Cd2Ba2As2O (I4/mmm) (lattice parameters set to Ba2Mg2As2O values) was studied in PBEsol, where its density of states within about 0.2 eV of the Fermi level equals 0.049 states/eV per atom.
Within HSE06, CaGeP2O8 (C2/m) is found to have a calculated smallest direct gap of 6.425 eV.
Within HISS, LaAl (Pm-3m) is found to have a density of states within about 0.2 eV of the Fermi level of 0.221 states/eV per atom and a mean Fermi velocity of 6.458 10⁵ m/s.
Within optB86b-vdW, NbNiGe (P-62m) is found to have an energy of formation of -0.44 eV/atom.
In2PSb (I-42d) was studied in LDA, where its energy of formation equals -0.15 eV/atom.
Within SG4, CdCu2GeSeTe3 (Cm) is found to have an energy of formation of -0.15 eV/atom.
AlInP2 (I-42d) (biaxial ε_∥ = +3%, (001) plane) was studied in GFN1-xTB (tight binding), where its volume equals 24.4 Å³/atom.
Within r²SCAN+D3(BJ), ZnTlF6 (P-1) (remark: without LO-TO splitting) is found to have a top optical phonon of 497 cm-1.
Within HSE06, Mo2RuIr5Al4 (I4/mmm) is found to have a density of states within about 0.4 eV of the Fermi level of 0.206 states/eV per atom.
Within r2SCAN, CuWS4 (P2/c) is found to have a density of states within about 0.4 eV of the Fermi level of 0.475 states/eV per atom.
Within vdW-DF-cx, BiInCd2O6 (R3) (remark: without LO-TO splitting) is found to have a top optical phonon of 565 cm-1.
ScGe2NbO6 (Amm2) was studied in PET-OMAD-S (machine-learned potential), where its shear modulus (Hill average) equals 32.02 GPa, its Young's modulus (Hill average) equals 85.91 GPa, its Poisson's ratio (Hill average) equals 0.341, its longitudinal speed of sound in a polycrystal equals 5.313 km/s, its transverse speed of sound in a polycrystal equals 2.608 km/s and its elastic Debye temperature equals 367.4 K.
YGaTe2 (Amm2) was studied in PET-MAD-S 1.6 (machine-learned potential), where its bulk modulus equals 49 GPa.
Within MS-PBEl, MnNi3Ga2 (P-3m1) (-0.75% biaxial strain in the (0001) plane) is found to have a net moment of 0.74 μB/atom.
KBr2 (C2/m) was studied in AM05, where its lowest optical phonon at the zone centre (negative if imaginary) equals 26.07 cm⁻¹.
LiNa2N9 (C2/m) was studied in PET-OMat-S (machine-learned potential), where its energy of formation equals -0.21 eV/atom.
Within MACE-MPA-0 (machine-learned potential), ZnMg3Ni6W2 (I4mm) is found to have a transverse speed of sound in a polycrystal of 2.541 km/s and an elastic Debye temperature of 354.7 K.
Within HSE06, Sn3Cu2 (P-3m1) (remark: doubtful: it includes the strain energy of another functional's geometry) is found to have an energy of formation of 0.13 eV/atom.
Within PBEsol, Ga3PSb2 (P3m1) (+3% shear strain between [0001] and [11-20]) (remark: without LO-TO splitting) is found to have a top optical phonon of 339 cm-1.
Within r2SCAN, Zn3NiIr2Ti3 (P-62m) (lattice parameters set to Ti3Ir2NiAl3 values) is found to have a resistivity from phonons at 300 K (in the basal plane) of 119.2 μΩ cm, a resistivity from phonons at 300 K (along c) of 106.2 μΩ cm, an electron-phonon coupling constant λ of 0.567 and an electrons' mean free path at 300 K of 2.540 nm.
Al3RhWTi (Amm2) was studied in PBEsol, where its bulk modulus equals 168 GPa.
Within HISS+SOC, Pb5S4Se (R-3m) is found to have a calculated band gap of 0.36 eV.
Within PBEsol, AgLi4I5 (R3m) is found to have a hole mass (harmonic mean over directions) of 0.663 m_e, a shear modulus (Hill average) of 4.97 GPa, a Young's modulus (Hill average) of 13.67 GPa, an elastic constant C11 of 26.76 GPa and an elastic constant C12 of 15.42 GPa.
Ir2CuGa (Fm-3m) was studied in r2SCAN, where its density of states within about 0.2 eV of the Fermi level equals 0.911 states/eV per atom and its mean Fermi velocity equals 4.060 10⁵ m/s.